Simulation summary

the reaction (Cp)* + O* → cyclo[CCHCHCHCH]* + OH* on Rh(100) by optB88-vdW//rev-vdW-DF2 (remark: the same calculation in rev-vdW-DF2 missed its lab check) -> ΔE‡ from the separately adsorbed reactants 1.29 eV
clean (111) surface of Cu, reaction Si2H6 → SiH3* + SiH3* (dissociative adsorption), periodic surface cell, 0.88 nm² by r²SCAN+rVV10 (remark: the saddle may be that of another motion) -> Bader charge of reacting Cu (TS) -0.17 e
beta-Si₃N₄ (P6₃/m), defect pair of a C substitutional on Si and a Hf substitutional on Si, charge +1, spin 1/2, about C1 symmetry, nucleus: N with 2 Si at 1.70 to 1.71 Å and 1 Hf at 1.99 Å, 2.67 Å from the atom with the most spin by r²SCAN on HSE06 geometries (remark: the sign means little, as η is near 1) -> ¹⁴N quadrupole coupling constant e²qQ/h 1.04 MHz
solid Cu3(C9H15N2)3 (C9H15N2 has SMILES CC(C)c1cc(C(C)C)[n-]n1), P21/c molecular crystal with 4 formula units in the primitive unit cell by rev-vdW-DF2 -> average Cu–N bond length 1.853 Å, shortest intermolecular N···H distance 2.54 Å, shortest intermolecular C···H distance 2.68 Å, shortest intermolecular H···H distance 2.13 Å, shortest intermolecular Cu···Cu distance 2.76 Å
wurtzite ZnO (P63mc), Ag on Zn's site, in its lowest form at each charge by DFT-HSE06 (remark: not checked against measurements) -> lowest diagonal component of the elastic dipole tensor in its principal axes, for charge state -1 and a Fermi level at the valence band edge (positive if it swells the crystal) 6.5 eV, middle eigenvalue of the elastic dipole tensor, charge state -1, E_F at the valence band maximum (positive for lattice expansion) 6.5 eV, highest elastic dipole principal value for the defect with charge -1, Fermi level at the top of the valence band (expansion positive) 7.4 eV
ordered Hf₀.₅Zr₀.₅O₂ (Pc), defect pair of a C substitutional on O and a W substitutional on Hf, polar orthorhombic phase, Hf and Zr in alternate (001) planes, charge -2, on the O site with 2 Hf at 2.13 to 2.25 Å and 2 Zr at 2.13 to 2.26 Å, atom: Hf with 6 O at 2.08 to 2.21 Å and 1 C at 2.25 Å, 2.2 Å from the defect by r²SCAN ΔSCF (remark: such values missed their lab check, which had only other elements; the frozen core may make Hf's shifts 10 to 20% too large; less sure, as charge may have moved towards the hole) -> Hf 4f core-level shift (CLS) referenced to the ideal bulk crystal -0.95 eV, screening contribution to the Hf 4f binding-energy shift with respect to the pristine crystal -0.38 eV
ZrSiO4 (I41/amd), La on Zr's site next to interstitial H, charge 0 by DFT-r2SCAN -> net atomic charge from Bader analysis for one O atom 1.3 Å from the center of the defect -1.49 e, net atomic charge from Bader analysis for one O atom 1.9 Å from the center of the defect -1.50 e, net atomic charge from Bader analysis for one Si atom 2.3 Å from the center of the defect 3.18 e, mean Bader charge on 2 O atoms at 2.3 Å from the defect centre -1.50 e, net atomic charge from Bader analysis for one Si atom 2.9 Å from the center of the defect 3.18 e, mean Bader charge on 2 O atoms at 3.0 Å from the defect centre -1.50 e
baddeleyite (ZrO₂), defect pair of a C substitutional on O and a Ca substitutional on Zr, global-minimum configuration found for each charge state by DFT-HSE06 (remark: not checked against measurements) -> change in charged-state formation energy at E_F = VBM, q = +4, hydrostatic ΔV/V = -1.5% 298 meV, change in charged-state formation energy at E_F = VBM, q = +4, hydrostatic ΔV/V = +1.5% -359 meV, strain-induced shift in formation energy under -2% in-plane biaxial strain on (001), q = +4, E_F = E_VBM 108 meV, strain-induced shift in formation energy under +2% in-plane biaxial strain on (001), q = +4, E_F = E_VBM -502 meV, ΔE^f (q = +4, E_F = E_v, σ ∥ [100], ε = -1%) 71 meV, ΔE^f (q = +4, E_F = E_v, σ ∥ [100], ε = +1%) -92 meV